Simulation summary

Task: estimate the DFT-r2SCAN result for CdPtSbO6 (P-31c, #163).
Answer: unsigned on-site spin magnetic moment (Pt, w/ SOC) 0.20 Bohr magnetons and net spin moment μS from a spin-orbit calculation 0.73 μB per formula unit

Q: What does r2SCAN+rVV10 give for K2MnAuS4 (Fddd, #70)?
A: The unsigned on-site spin magnetic moment (Mn, w/ SOC) is 2.26 Bohr magnetons and the net spin moment μS from a spin-orbit calculation is 2.02 μB per formula unit.

Task: estimate the DFT-r2SCAN result for Zr2TaPd9 (P4/mmm, #123).
Answer: unsigned on-site spin magnetic moment (Ta, w/ SOC) 0.00 Bohr magnetons and net spin moment μS from a spin-orbit calculation 0.00 μB per formula unit

Task: estimate the r2SCAN+U result for CePuO5 (C2/c, #15).
Answer: unsigned on-site spin magnetic moment (Pu, w/ SOC) 1.64 Bohr magnetons and net spin moment μS from a spin-orbit calculation 1.86 μB per formula unit

Task: estimate the DFT-r2SCAN result for KYb(BH4)4 (C2/c).
Answer: unsigned on-site spin magnetic moment (Yb, w/ SOC) 0.83 Bohr magnetons

Q: What does r2SCAN+rVV10 give for plutonium(IV) iodide (PuI4) (P-1, #2)?
A: The unsigned on-site spin magnetic moment (Pu, w/ SOC) is 4.20 Bohr magnetons and the unsigned on-site spin magnetic moment (I, w/ SOC) is 0.07 Bohr magnetons.

Q: What does r2SCAN+U give for RbMnCmWO6 (P21)?
A: The unsigned on-site spin magnetic moment (Mn, w/ SOC) is 4.06 Bohr magnetons, the size of the spin moment μS per curium atom with spin-orbit interaction included is 6.21 Bohr magnetons and the net spin moment μS from a spin-orbit calculation is 1.84 μB per formula unit.

Q: What does DFT-r2SCAN give for CeAc2UN4 (P2/m, #10)?
A: The unsigned on-site spin magnetic moment (Ce, w/ SOC) is 0.54 Bohr magnetons and the unsigned on-site spin magnetic moment (U, w/ SOC) is 0.72 Bohr magnetons.